{"compound": "4H-silicon carbide", "system": "vanadium on the Si site paired with H at an interstitial site, 4H polytype, charge +1, spin 1/2, on the quasi-cubic site of Si, about C1 symmetry, nucleus: C with 3 Si at 1.87 to 1.91 Å and 1 V at 1.89 Å, 1.89 Å from the atom with the most spin", "method": "DD-PBE0 on HSE06 geometries", "isotropic ¹³C hyperfine coupling a [MHz]": -14.1, "axial ¹³C hyperfine coupling b (A∥ = a + 2b) [MHz]": -1.40, "net spin on the atom (in its Voronoi cell) [electrons]": -0.034}